DFT results

| formula | case | method | remark | quadrupole coupling C_Q of ¹⁷O [MHz] |
|---|---|---|---|---|
| low-density a-InGaZnO4 model with ρ = 5.24 g·cm⁻³ | O atom (bonded to 1 Ga and 3 Zn; to 1 Ga and 2 Zn without the defect; 2.58 Å from the defect) at an O vacancy holding two H (charge 0; as two H on metals; the missing O was bonded to 2 In and 2 Zn; nearest metals In at 1.9 Å, In at 2.2 Å, Zn at 2.3 Å, Zn at 2.3 Å and Ga at 3.4 Å) | HSE06 on r²SCAN geometries | such values missed their lab check; a learned potential made the glass | 3.85 |
| amorphous In-Ga-Zn-O (In:Ga:Zn = 2:3:1) | O atom (bonded to 3 In and 1 Ga; 2.96 Å from the defect) at interstitial H (charge -1; as a hydroxyl; nearest metals Ga at 2.5 Å, In at 2.5 Å, Ga at 2.6 Å, Ga at 3.0 Å and Ga at 3.0 Å) | LAK on r²SCAN geometries | such values missed their lab check; a learned potential made the glass; it may ionize in a larger cell; metals trap two of the electrons, and in HSE06 such forms are almost never as stable as charge +1 | 3.03 |